Computed values

compound & space group & system & measured & method & remark & result \\
\hline
Sc6GaTe2 & P-62m & - & - & PW91 & - & DOS near EF (about ±0.4 eV) 1.112 states/eV per atom \\
hexagonal TiMoS4 & #187 & - & - & LDA & - & DOS near EF (about ±0.4 eV) 0.238 states/eV per atom \\
monoclinic GeSi3 & #12 & (0 0 1) face, 6.7 Å slab, dangling bonds saturated with H & - & vdW-DF-cx & - & ionization energy 5.22 eV \\
FeB-type lanthanum monosilicide & #62 & (0 1 0) face, thickness t = 7.9 Å & - & r2SCAN & - & DOS near EF (about ±0.2 eV) 0.649 states/eV per atom \\
hexagonal LaRu3Si2 & #191 & - & - & r2SCAN & doubtful: it relaxed to a cell whose proportions differ from the given one's by over 8% & DOS near EF (about ±0.4 eV) 0.402 states/eV per atom \\
hexagonal Pt2Si3 & #194 & neutral vacancy on the Pt sublattice, Pt-rich limit, 40-atom supercell & - & PBE & doubtful & formation enthalpy 2.46 eV \\
monoclinic Bi4Sb2Te9 & #12 & two-dimensional crystal, 1 monolayer & - & MACE-MPA-0+D3(BJ) (machine-learned potential) & - & cleaving energy 0.49 J/m^2 \\
SrHBr & P4/nmm & (100) surface, 6.3 Å film & - & PBE+D3 & - & theoretical Eg^dir 3.796 eV \\
Si3Ge2Sn & P3m1 & - & - & PBE & - & second-order elastic constant C44 40.84 GPa \\
rock-salt YBi & Fm-3m & (110) surface, 11.0 Å film & - & r2SCAN & - & surface formation energy 1.05 J/m^2 \\
monoclinic GeSi2N4 & #11 & (0 1 0) face, thickness t = 5.9 Å & - & PBE+D3(BJ) & - & theoretical band gap Eg 1.70 eV \\
tetragonal ScAlN2 & #115 & neutral vacancy on the Al sublattice, supercell size: 32 atoms & - & PBEsol & - & total magnetic moment per cell 3 μB; largest atomic spin magnetic moment 0.392 μB \\
cubic Ca3NbO4 & #221 & Mg on the Ca site, substitution level 1/12 & - & PBE & - & DOS near EF (about ±0.4 eV) 0.388 states/eV per atom \\
hafnon (hafnium silicate) & - & (1 1 0) face, thickness t = 11.7 Å & bulk HfSiO4 (amorphous): band gap = 6.0 eV & PBE0@PBE & - & theoretical band gap Eg 7.04 eV \\
orthorhombic WNb & #65 & (1 0 0) face, thickness t = 8.0 Å & - & PET-OMat-S (machine-learned potential) & - & surface formation energy 3.05 J/m^2 \\
tetragonal Hf3ZrO8 & #121 & - & - & PBEsol & - & average volume per atom 11.0 Å^3/atom \\
monoclinic Pb4Se3Te & #12 & (1 0 0) face, thickness t = 7.1 Å & - & revPBE & - & ionization energy 4.90 eV \\
SrAuSi3 & I4mm & - & - & RPBE & - & DOS near EF (about ±0.4 eV) 0.282 states/eV per atom \\
orthorhombic TaVO4 & #65 & (0 1 0) face, thickness t = 10.1 Å & - & PBE & - & average nearest-neighbour interatomic distance 1.968 Å; distance between the top and bottom atomic planes of the slab 9.310 Å; minimum atomic pair distance r_min 1.914 Å \\
monoclinic InGa3Al2As2Sb4 & #5 & - & - & MACE-MPA-0 (machine-learned potential) & - & θD from elastic constants 189.7 K \\
orthorhombic TaNbAsP & #44 & - & - & PET-MAD-S 1.6 (machine-learned potential) & - & Hill shear modulus 98.70 GPa; Hill Young's modulus EH 247.3 GPa \\
ScAlB2N4 & Pm & - & - & PBEsol & - & incompressibility 219 GPa \\
Hf2Cd & I4/mmm & - & - & MACE-MPA-0 (machine-learned potential) & - & E_form -0.09 eV atom⁻¹ \\
β-germanium nitride & #176 & - & - & PBE0@PBE & - & theoretical Eg^dir 4.036 eV \\